Calculated properties

PBE0-D3(BJ)/SMD//B3LYP-D4 with no outer waters predicts that the aqueous conversion of [ZrF(H2O)7]³⁺ (dodecahedral, singlet) to [ZrF(H2O)8]³⁺ (tricapped trigonal prismatic, singlet) (liquid water as the balancing species) (remark: not checked against measurements) has a Gibbs energy change under standard-state conditions at 25 °C of 24.6 kJ mol⁻¹. DFT-r2SCAN gives tungsten at the gallium position (W_Ga) in α-Ga2O3 (R-3c) (remark: the spin is unsure) a number of unpaired spins in charge state +3 of 0.0, a number of unpaired spins in charge state +2 of 1, a number of unpaired spins in charge state +1 of 2, a number of unpaired spins in charge state 0 of 3, a local magnetic moment on the W atom in charge state +2, within its PAW sphere of 0.84 μ_B and a local magnetic moment on the W atom in charge state +1, within its PAW sphere of 1.68 μ_B.